r2SCAN+rVV10 gives ordered Hg₀.₅Cd₀.₅Te in R-3m a density of 8.52 g/cm³, a cohesive energy of 1.99 eV/atom and a states at Fermi level of 0.613 per eV per atom.